{"compound": "C2MoSi", "space_group": "No. 186", "system": "neutral H_{i} defect, 32-atom host supercell, chemical potentials taken from the elemental phases", "method": "SevenNet-0 (machine-learned potential)", "formation energy E_f [eV]": 0.41}